Simulation summary

formula  symmetry  case  method  remark  result
ruthenium silicide Ru2Si  Pnma  -  PET-OMat-S (machine-learned potential)  -  E_form -0.4 eV/atom
Zr3NbCo8  Cm  neutral Zr vacancy (next to 12 Co and 4 Zr), 36-atom cell  SCAN+rVV10  doubtful: the average over energy may be far from the value at the Fermi level itself, and can even change the other way  DOS near E_F (about ±0.4 eV) 1.269 states/eV per atom